{"formula": "hydroxylated α-cristobalite SiO2(101) (single silanols, 4.9 OH/nm²)", "case": "those unreacted O-H bonds that were held in place (1 per cell) around the step O-SiMe3* + Al2Me6 → O-Al2Me5* + SiMe4 (earlier: SiMe3(NMe2) binds at O-H and loses NMe2 as HNMe2), simulation cell of 1.6 nm²", "xc": "finite-field PBEsol", "remark": "not checked against measurements; each bond is taken as a local mode", "total IR intensity of their stretching modes before the reaction step (electric field normal to the surface) [km/mol]": 29}
{"formula": "otherwise H-terminated Si(110)", "case": "those unreacted Si-H bonds that were held in place (8 per cell) around the step SiH2Cl2(g) → SiHCl2* + H* (at two bonded surface atoms (bare Ge and bare Ge)), simulation cell of 1.3 nm²", "xc": "finite-field PBEsol", "remark": "not checked against measurements; each bond is taken as a local mode", "total IR intensity of their stretching modes before the reaction step (electric field normal to the surface) [km/mol]": 57}